Computed values

formula	symmetry	system	functional	calculated band gap [eV]
CaY2SnO6	R3	+3% biaxial strain in the (10-10) plane	hybrid DFT (HSE06)	5.08